Relaxed structures from a DFT study of SiCl3 adsorbed on Si-terminated PtSi(011) (axes b < a < c) precovered with 5.1 Cl per nm²

They can include metastable forms and reference structures, such as a clean host or a free molecule. Learned potentials proposed many of the starting structures, and made any amorphous part.

A slab (Cl11Pt48Si49), relaxed in rev-vdW-DF2 with the first 48 atoms held:
108
Lattice="13.2958 0 0 -5.9615 11.8844 0 0 0 25" pbc="T T F"
Si 6.135 1.099 6
Si 12.101 1.52 6
Si 1.321 4.07 6
Si 7.286 4.491 6
Si -3.494 7.041 6
Si 2.472 7.462 6
Si 4.988 10.012 6
Si -2.342 10.433 6
Pt 3.877 0.831 6.859
Pt 8.06 2.352 6.859
Pt -0.938 3.802 6.859
Pt 3.245 5.323 6.859
Pt 7.544 6.773 6.859
Pt -1.569 8.294 6.859
Pt 2.729 9.744 6.859
Pt 6.912 11.265 6.859
Pt 10.164 0.376 7.21
Pt 1.167 1.826 7.21
Pt 5.35 3.347 7.21
Pt 9.648 4.797 7.21
Pt 0.535 6.318 7.21
Pt 4.834 7.768 7.21
Pt -4.279 9.289 7.21
Pt 0.019 10.739 7.21
Si 7.906 0.108 8.069
Si 10.422 2.658 8.069
Si 3.091 3.079 8.069
Si 5.607 5.629 8.069
Si -1.723 6.051 8.069
Si 0.793 8.601 8.069
Si 6.758 9.022 8.069
Si -4.021 11.572 8.069
Si 4.608 0.151 9.099
Si 7.124 2.701 9.099
Si -0.206 3.122 9.099
Si 2.31 5.672 9.099
Si 8.275 6.093 9.099
Si -2.505 8.643 9.099
Si 3.461 9.065 9.099
Si 5.977 11.615 9.099
Pt 0.567 0.984 9.958
Pt 4.866 2.433 9.958
Pt 9.049 3.955 9.958
Pt 0.051 5.405 9.958
Pt 4.234 6.926 9.958
Pt 8.533 8.376 9.958
Pt -0.58 9.897 9.958
Pt 3.719 11.347 9.958
Pt 5.793 9.37 10.25
Pt 6.952 0.471 10.258
Pt 11.171 1.959 10.304
Pt 2.119 3.442 10.257
Pt 6.365 4.925 10.275
Pt -2.691 6.411 10.262
Pt 1.554 7.92 10.287
Pt -3.263 10.874 10.283
Si 2.854 1.305 11.091
Si 8.929 1.633 11.108
Si -1.967 4.273 11.089
Si 4.114 4.618 11.084
Si 6.525 7.232 11.082
Si -0.698 7.594 11.079
Si 1.723 10.22 11.137
Si 7.786 10.558 11.062
Si 4.381 10.534 12.214
Si -0.457 1.217 12.278
Si 5.501 1.639 12.279
Si 8.022 4.196 12.297
Si 0.716 4.611 12.277
Si 3.207 7.169 12.29
Si 9.19 7.565 12.297
Si -1.65 10.108 12.277
Pt 0.315 11.256 12.904
Pt 5.208 8.336 13.023
Pt 10.503 0.92 13.126
Pt 1.528 2.408 13.059
Pt 5.674 3.949 13.066
Pt 10.028 5.363 13.051
Pt 0.884 6.927 13.064
Pt -3.961 9.877 13.078
Pt 6.683 10.812 13.139
Pt 3.543 0.421 13.187
Pt 7.841 1.949 13.159
Pt -1.232 3.394 13.171
Pt 3.007 4.876 13.173
Pt 7.229 6.366 13.183
Pt -1.799 7.835 13.167
Pt 2.472 9.386 13.271
Si 1.274 0.172 14.108
Si 3.788 2.722 14.127
Si 9.804 3.11 14.11
Si -1.006 5.693 14.105
Si 4.946 6.12 14.109
Si 7.454 8.656 14.108
Si 0.188 9.097 14.097
Si 3.213 11.347 14.521
Cl 7.617 0.52 15.563
Cl 0.728 0.375 16.088
Cl 9.515 3.391 16.134
Cl -0.624 5.425 16.114
Cl 4.485 6.445 16.095
Cl 7.751 8.432 16.137
Cl -0.26 9.266 16.105
Cl 4.327 10.669 16.143
Si 4.16 2.466 16.446
Cl 4.219 0.481 16.974
Cl 5.952 3.301 17.009
Cl 2.631 3.391 17.457

A slab (Cl11Pt48Si49), relaxed in rev-vdW-DF2 with the first 48 atoms held:
108
Lattice="13.2958 0 0 -5.9615 11.8844 0 0 0 25" pbc="T T F"
Si 6.135 1.099 6
Si 12.101 1.52 6
Si 1.321 4.07 6
Si 7.286 4.491 6
Si -3.494 7.041 6
Si 2.472 7.462 6
Si 4.988 10.012 6
Si -2.342 10.433 6
Pt 3.877 0.831 6.859
Pt 8.06 2.352 6.859
Pt -0.938 3.802 6.859
Pt 3.245 5.323 6.859
Pt 7.544 6.773 6.859
Pt -1.569 8.294 6.859
Pt 2.729 9.744 6.859
Pt 6.912 11.265 6.859
Pt 10.164 0.376 7.21
Pt 1.167 1.826 7.21
Pt 5.35 3.347 7.21
Pt 9.648 4.797 7.21
Pt 0.535 6.318 7.21
Pt 4.834 7.768 7.21
Pt -4.279 9.289 7.21
Pt 0.019 10.739 7.21
Si 7.906 0.108 8.069
Si 10.422 2.658 8.069
Si 3.091 3.079 8.069
Si 5.607 5.629 8.069
Si -1.723 6.051 8.069
Si 0.793 8.601 8.069
Si 6.758 9.022 8.069
Si -4.021 11.572 8.069
Si 4.608 0.151 9.099
Si 7.124 2.701 9.099
Si -0.206 3.122 9.099
Si 2.31 5.672 9.099
Si 8.275 6.093 9.099
Si -2.505 8.643 9.099
Si 3.461 9.065 9.099
Si 5.977 11.615 9.099
Pt 0.567 0.984 9.958
Pt 4.866 2.433 9.958
Pt 9.049 3.955 9.958
Pt 0.051 5.405 9.958
Pt 4.234 6.926 9.958
Pt 8.533 8.376 9.958
Pt -0.58 9.897 9.958
Pt 3.719 11.347 9.958
Pt 6.955 0.468 10.253
Pt 11.174 1.96 10.311
Pt 2.12 3.445 10.267
Pt 6.363 4.924 10.265
Pt -2.693 6.41 10.257
Pt 1.553 7.919 10.292
Pt 5.792 9.374 10.26
Pt -3.266 10.87 10.272
Si 2.848 1.303 11.077
Si 8.932 1.631 11.099
Si -1.963 4.275 11.098
Si 4.112 4.625 11.085
Si 6.52 7.233 11.075
Si -0.698 7.587 11.085
Si 1.733 10.215 11.135
Si 7.785 10.561 11.068
Si 4.381 10.532 12.231
Si -0.455 1.211 12.289
Si 5.511 1.629 12.257
Si 8.024 4.188 12.287
Si 0.704 4.618 12.302
Si 3.207 7.171 12.302
Si 9.196 7.559 12.283
Si -1.649 10.102 12.267
Pt 0.32 11.255 12.885
Pt 5.671 3.937 13.049
Pt 10.026 5.363 13.046
Pt 5.206 8.328 13.047
Pt 10.499 0.918 13.142
Pt 7.841 1.936 13.146
Pt 1.528 2.402 13.075
Pt 0.888 6.937 13.076
Pt -3.958 9.871 13.053
Pt 3.548 0.424 13.163
Pt -1.239 3.381 13.182
Pt 3.008 4.877 13.182
Pt 7.235 6.357 13.161
Pt -1.801 7.831 13.172
Pt 6.686 10.809 13.155
Pt 2.465 9.392 13.287
Si 1.295 0.151 14.111
Si 3.79 2.714 14.105
Si 9.788 3.119 14.107
Si -1.01 5.689 14.12
Si 4.969 6.099 14.111
Si 7.463 8.648 14.104
Si 0.167 9.112 14.098
Si 3.171 11.37 14.524
Cl 7.561 0.556 15.553
Cl 0.943 0.256 16.138
Cl 4.154 2.444 16.12
Cl 9.374 3.434 16.107
Cl 4.703 6.287 16.146
Cl 7.811 8.393 16.122
Cl -0.368 9.418 16.073
Cl 4.272 10.701 16.159
Si -0.51 5.382 16.412
Cl -0.375 3.389 16.888
Cl 1.3 6.235 16.871
Cl -1.978 6.268 17.541

A slab (Cl11Pt48Si49), relaxed in rev-vdW-DF2 with the first 48 atoms held:
108
Lattice="13.2958 0 0 -5.9615 11.8844 0 0 0 25" pbc="T T F"
Si 6.135 1.099 6
Si 12.101 1.52 6
Si 1.321 4.07 6
Si 7.286 4.491 6
Si -3.494 7.041 6
Si 2.472 7.462 6
Si 4.988 10.012 6
Si -2.342 10.433 6
Pt 3.877 0.831 6.859
Pt 8.06 2.352 6.859
Pt -0.938 3.802 6.859
Pt 3.245 5.323 6.859
Pt 7.544 6.773 6.859
Pt -1.569 8.294 6.859
Pt 2.729 9.744 6.859
Pt 6.912 11.265 6.859
Pt 10.164 0.376 7.21
Pt 1.167 1.826 7.21
Pt 5.35 3.347 7.21
Pt 9.648 4.797 7.21
Pt 0.535 6.318 7.21
Pt 4.834 7.768 7.21
Pt -4.279 9.289 7.21
Pt 0.019 10.739 7.21
Si 7.906 0.108 8.069
Si 10.422 2.658 8.069
Si 3.091 3.079 8.069
Si 5.607 5.629 8.069
Si -1.723 6.051 8.069
Si 0.793 8.601 8.069
Si 6.758 9.022 8.069
Si -4.021 11.572 8.069
Si 4.608 0.151 9.099
Si 7.124 2.701 9.099
Si -0.206 3.122 9.099
Si 2.31 5.672 9.099
Si 8.275 6.093 9.099
Si -2.505 8.643 9.099
Si 3.461 9.065 9.099
Si 5.977 11.615 9.099
Pt 0.567 0.984 9.958
Pt 4.866 2.433 9.958
Pt 9.049 3.955 9.958
Pt 0.051 5.405 9.958
Pt 4.234 6.926 9.958
Pt 8.533 8.376 9.958
Pt -0.58 9.897 9.958
Pt 3.719 11.347 9.958
Pt 6.944 0.459 10.238
Pt -3.278 10.867 10.242
Pt 11.189 1.951 10.277
Pt 2.119 3.447 10.269
Pt 6.359 4.921 10.255
Pt -2.69 6.404 10.252
Pt 1.549 7.899 10.259
Pt 5.782 9.379 10.339
Si 2.845 1.299 11.052
Si 8.947 1.634 11.057
Si -1.954 4.263 11.082
Si 4.112 4.632 11.077
Si 6.511 7.228 11.069
Si -0.687 7.581 11.062
Si 1.73 10.193 11.083
Si 7.773 10.56 11.101
Si -0.467 1.215 12.303
Si 5.5 1.622 12.253
Si 8.048 4.214 12.271
Si 0.727 4.607 12.29
Si 9.181 7.547 12.257
Si -1.616 10.094 12.261
Si 4.4 10.5 12.33
Si 3.287 7.199 12.39
Pt 5.691 3.924 13.02
Pt 10.049 5.362 13.04
Pt -3.957 9.888 12.994
Pt 0.379 11.3 12.96
Pt 3.561 0.397 13.115
Pt 10.473 0.955 13.092
Pt 7.799 1.924 13.093
Pt 1.541 2.393 13.06
Pt 7.203 6.362 13.14
Pt 0.895 6.915 13.071
Pt -1.802 7.809 13.132
Pt -1.226 3.393 13.178
Pt 3.032 4.876 13.18
Pt 2.44 9.365 13.213
Pt 6.677 10.82 13.209
Pt 5.185 8.357 13.777
Si 1.324 0.158 14.102
Si 3.808 2.685 14.073
Si 9.778 3.142 14.086
Si -0.996 5.688 14.111
Si 7.578 8.592 14.13
Si 0.11 9.08 14.075
Si 2.541 11.699 14.123
Si 5.001 5.972 14.254
Cl 4.243 2.187 16.029
Cl 8.516 8.302 15.95
Si 4.78 8.988 16.049
Cl -0.503 9.326 16.033
Cl 8.068 0.072 16.128
Cl 1.111 0.314 16.142
Cl 9.347 3.403 16.085
Cl -0.659 5.463 16.133
Cl 4.638 5.523 16.238
Cl 5.205 11.012 16.313
Cl 2.802 8.635 16.57
Cl 5.788 8.19 17.668

A slab (Cl11Pt48Si49), relaxed in rev-vdW-DF2 with the first 48 atoms held:
108
Lattice="13.2958 0 0 -5.9615 11.8844 0 0 0 25" pbc="T T F"
Si 6.135 1.099 6
Si 12.101 1.52 6
Si 1.321 4.07 6
Si 7.286 4.491 6
Si -3.494 7.041 6
Si 2.472 7.462 6
Si 4.988 10.012 6
Si -2.342 10.433 6
Pt 3.877 0.831 6.859
Pt 8.06 2.352 6.859
Pt -0.938 3.802 6.859
Pt 3.245 5.323 6.859
Pt 7.544 6.773 6.859
Pt -1.569 8.294 6.859
Pt 2.729 9.744 6.859
Pt 6.912 11.265 6.859
Pt 10.164 0.376 7.21
Pt 1.167 1.826 7.21
Pt 5.35 3.347 7.21
Pt 9.648 4.797 7.21
Pt 0.535 6.318 7.21
Pt 4.834 7.768 7.21
Pt -4.279 9.289 7.21
Pt 0.019 10.739 7.21
Si 7.906 0.108 8.069
Si 10.422 2.658 8.069
Si 3.091 3.079 8.069
Si 5.607 5.629 8.069
Si -1.723 6.051 8.069
Si 0.793 8.601 8.069
Si 6.758 9.022 8.069
Si -4.021 11.572 8.069
Si 4.608 0.151 9.099
Si 7.124 2.701 9.099
Si -0.206 3.122 9.099
Si 2.31 5.672 9.099
Si 8.275 6.093 9.099
Si -2.505 8.643 9.099
Si 3.461 9.065 9.099
Si 5.977 11.615 9.099
Pt 0.567 0.984 9.958
Pt 4.866 2.433 9.958
Pt 9.049 3.955 9.958
Pt 0.051 5.405 9.958
Pt 4.234 6.926 9.958
Pt 8.533 8.376 9.958
Pt -0.58 9.897 9.958
Pt 3.719 11.347 9.958
Pt 6.953 0.471 10.257
Pt 11.172 1.958 10.296
Pt 2.122 3.442 10.261
Pt 6.366 4.927 10.272
Pt -2.691 6.413 10.266
Pt 1.551 7.914 10.28
Pt 5.792 9.372 10.259
Pt -3.268 10.872 10.277
Si 2.851 1.301 11.08
Si 8.927 1.641 11.104
Si -1.967 4.273 11.088
Si 4.116 4.621 11.076
Si 6.525 7.236 11.09
Si -0.699 7.592 11.087
Si 1.728 10.214 11.117
Si 7.784 10.555 11.08
Si 4.398 10.526 12.219
Si -0.45 1.208 12.284
Si 5.517 1.628 12.259
Si 8.03 4.194 12.296
Si 0.717 4.612 12.283
Si 3.212 7.169 12.292
Si 9.18 7.57 12.312
Si -1.649 10.103 12.273
Pt 0.325 11.248 12.896
Pt 10.502 0.924 13.099
Pt 1.537 2.4 13.059
Pt 5.675 3.935 13.06
Pt 10.03 5.362 13.066
Pt 0.887 6.926 13.064
Pt 5.205 8.334 13.055
Pt -3.953 9.884 13.068
Pt 3.553 0.426 13.173
Pt 7.848 1.945 13.167
Pt -1.224 3.391 13.164
Pt 3.014 4.872 13.165
Pt 7.227 6.351 13.181
Pt -1.8 7.835 13.18
Pt 6.686 10.809 13.17
Pt 2.469 9.388 13.25
Si 1.286 0.165 14.117
Si 3.794 2.714 14.102
Si 9.822 3.106 14.111
Si -1.006 5.694 14.109
Si 4.95 6.111 14.111
Si 7.457 8.656 14.143
Si 0.187 9.091 14.095
Si 3.101 11.415 14.463
Cl 7.498 0.615 15.525
Cl 0.861 0.393 16.125
Cl 4.156 2.448 16.119
Cl -0.639 5.444 16.123
Cl 4.483 6.327 16.112
Cl -0.104 9.323 16.125
Cl 4.166 10.741 16.116
Cl 9.618 3.244 16.158
Si 8.03 8.24 16.408
Cl 8.092 6.215 16.758
Cl -3.393 8.984 16.794
Cl 6.708 9.083 17.731

A slab (Cl11Pt48Si49), relaxed in rev-vdW-DF2 with the first 48 atoms held:
108
Lattice="13.2958 0 0 -5.9615 11.8844 0 0 0 25" pbc="T T F"
Si 6.135 1.099 6
Si 12.101 1.52 6
Si 1.321 4.07 6
Si 7.286 4.491 6
Si -3.494 7.041 6
Si 2.472 7.462 6
Si 4.988 10.012 6
Si -2.342 10.433 6
Pt 3.877 0.831 6.859
Pt 8.06 2.352 6.859
Pt -0.938 3.802 6.859
Pt 3.245 5.323 6.859
Pt 7.544 6.773 6.859
Pt -1.569 8.294 6.859
Pt 2.729 9.744 6.859
Pt 6.912 11.265 6.859
Pt 10.164 0.376 7.21
Pt 1.167 1.826 7.21
Pt 5.35 3.347 7.21
Pt 9.648 4.797 7.21
Pt 0.535 6.318 7.21
Pt 4.834 7.768 7.21
Pt -4.279 9.289 7.21
Pt 0.019 10.739 7.21
Si 7.906 0.108 8.069
Si 10.422 2.658 8.069
Si 3.091 3.079 8.069
Si 5.607 5.629 8.069
Si -1.723 6.051 8.069
Si 0.793 8.601 8.069
Si 6.758 9.022 8.069
Si -4.021 11.572 8.069
Si 4.608 0.151 9.099
Si 7.124 2.701 9.099
Si -0.206 3.122 9.099
Si 2.31 5.672 9.099
Si 8.275 6.093 9.099
Si -2.505 8.643 9.099
Si 3.461 9.065 9.099
Si 5.977 11.615 9.099
Pt 0.567 0.984 9.958
Pt 4.866 2.433 9.958
Pt 9.049 3.955 9.958
Pt 0.051 5.405 9.958
Pt 4.234 6.926 9.958
Pt 8.533 8.376 9.958
Pt -0.58 9.897 9.958
Pt 3.719 11.347 9.958
Pt 6.943 0.462 10.3
Pt 11.18 1.957 10.268
Pt 2.126 3.442 10.28
Pt 6.365 4.925 10.257
Pt -2.673 6.424 10.286
Pt 1.542 7.915 10.257
Pt 5.788 9.386 10.27
Pt -3.276 10.865 10.254
Si 2.854 1.295 11.068
Si 8.943 1.639 11.082
Si -1.954 4.269 11.094
Si 4.123 4.62 11.087
Si 6.528 7.238 11.072
Si -0.699 7.611 11.147
Si 1.697 10.199 11.11
Si 7.781 10.56 11.08
Si -1.598 10.114 12.223
Si -0.451 1.204 12.3
Si 5.531 1.622 12.278
Si 8.052 4.191 12.274
Si 0.715 4.536 12.284
Si 3.235 7.145 12.267
Si 9.233 7.565 12.291
Si 4.398 10.539 12.296
Pt 0.875 6.814 12.882
Pt 5.707 3.934 13.046
Pt -3.932 9.872 13.028
Pt 3.581 0.419 13.146
Pt 10.495 0.967 13.061
Pt 1.554 2.372 13.077
Pt 10.048 5.386 13.081
Pt 5.229 8.318 13.06
Pt 0.355 11.281 13.127
Pt 7.823 1.898 13.153
Pt -1.25 3.373 13.178
Pt 3.039 4.854 13.192
Pt 7.265 6.36 13.151
Pt 2.47 9.37 13.16
Pt 6.693 10.799 13.18
Pt -1.76 7.9 13.304
Si 1.312 0.139 14.111
Si 3.82 2.706 14.108
Si 9.757 3.148 14.101
Si -0.971 5.719 14.116
Si 4.998 6.088 14.105
Si 7.492 8.65 14.104
Si 2.628 11.642 14.11
Si -0.359 9.46 14.543
Cl 1.312 8.559 15.569
Cl 9.108 3.407 16.049
Cl 1.021 0.25 16.148
Cl 4.202 2.422 16.115
Cl 4.792 6.295 16.148
Cl 7.9 8.374 16.107
Cl 3.038 11.502 16.129
Cl -1.437 10.188 16.164
Si -0.376 5.164 16.342
Cl 1.641 5.311 16.696
Cl -0.855 3.218 16.809
Cl -1.39 6.437 17.597

A slab (Cl8Pt48Si48), relaxed in rev-vdW-DF2 with the first 48 atoms held:
104
Lattice="13.2958 0 0 -5.9615 11.8844 0 0 0 25" pbc="T T F"
Si 6.135 1.099 6
Si 12.101 1.52 6
Si 1.321 4.07 6
Si 7.286 4.491 6
Si -3.494 7.041 6
Si 2.472 7.462 6
Si 4.988 10.012 6
Si -2.342 10.433 6
Pt 3.877 0.831 6.859
Pt 8.06 2.352 6.859
Pt -0.938 3.802 6.859
Pt 3.245 5.323 6.859
Pt 7.544 6.773 6.859
Pt -1.569 8.294 6.859
Pt 2.729 9.744 6.859
Pt 6.912 11.265 6.859
Pt 10.164 0.376 7.21
Pt 1.167 1.826 7.21
Pt 5.35 3.347 7.21
Pt 9.648 4.797 7.21
Pt 0.535 6.318 7.21
Pt 4.834 7.768 7.21
Pt -4.279 9.289 7.21
Pt 0.019 10.739 7.21
Si 7.906 0.108 8.069
Si 10.422 2.658 8.069
Si 3.091 3.079 8.069
Si 5.607 5.629 8.069
Si -1.723 6.051 8.069
Si 0.793 8.601 8.069
Si 6.758 9.022 8.069
Si -4.021 11.572 8.069
Si 4.608 0.151 9.099
Si 7.124 2.701 9.099
Si -0.206 3.122 9.099
Si 2.31 5.672 9.099
Si 8.275 6.093 9.099
Si -2.505 8.643 9.099
Si 3.461 9.065 9.099
Si 5.977 11.615 9.099
Pt 0.567 0.984 9.958
Pt 4.866 2.433 9.958
Pt 9.049 3.955 9.958
Pt 0.051 5.405 9.958
Pt 4.234 6.926 9.958
Pt 8.533 8.376 9.958
Pt -0.58 9.897 9.958
Pt 3.719 11.347 9.958
Pt -2.688 6.407 10.25
Pt 6.954 0.47 10.258
Pt 11.174 1.959 10.308
Pt 2.12 3.445 10.265
Pt 6.361 4.926 10.268
Pt 1.551 7.922 10.29
Pt 5.792 9.376 10.257
Pt -3.267 10.873 10.275
Si 2.85 1.306 11.078
Si 8.929 1.638 11.104
Si -1.964 4.274 11.124
Si 4.111 4.626 11.077
Si 6.52 7.235 11.076
Si -0.692 7.574 11.098
Si 1.732 10.216 11.136
Si 7.783 10.563 11.07
Si 4.378 10.541 12.227
Si -0.468 1.236 12.288
Si 5.509 1.629 12.263
Si 8.01 4.193 12.287
Si 0.696 4.635 12.284
Si 3.196 7.182 12.298
Si 9.179 7.578 12.292
Si -1.66 10.112 12.275
Pt 0.315 11.254 12.89
Pt 10.007 5.376 13.019
Pt 5.199 8.338 13.042
Pt 10.499 0.928 13.137
Pt 1.52 2.415 13.058
Pt 5.662 3.94 13.053
Pt 0.89 6.94 13.115
Pt -3.967 9.885 13.072
Pt 3.537 0.435 13.173
Pt 7.843 1.946 13.157
Pt -1.227 3.409 13.226
Pt 3 4.886 13.163
Pt 7.22 6.365 13.172
Pt -1.808 7.827 13.172
Pt 6.679 10.824 13.153
Pt 2.47 9.401 13.287
Si 1.277 0.177 14.111
Si 3.78 2.726 14.102
Si 9.802 3.126 14.107
Si 4.949 6.111 14.108
Si 7.444 8.662 14.109
Si 0.174 9.111 14.098
Si -1.005 5.686 14.16
Si 3.166 11.385 14.525
Cl 7.565 0.574 15.569
Cl 0.863 0.374 16.123
Cl 4.153 2.451 16.117
Cl 9.475 3.448 16.122
Cl 4.564 6.314 16.125
Cl 7.761 8.427 16.134
Cl -0.34 9.34 16.089
Cl 4.279 10.719 16.155
